First-principles data

Crystal & Symmetry & Theory & Long-wavelength refractive index & Electronic part of the relative permittivity (εel) & Index of refraction at 589 nm & Birefringence in the long-wavelength limit & 589 nm birefringence & Abbe value \\
\hline
rhombohedral Sr3Nb2O8 & R-3m, No. 166 & r2SCAN shifted to the HSE06 gap & 1.90 & 3.59 & 1.93 & 0.025 & 0.025 & 40 \\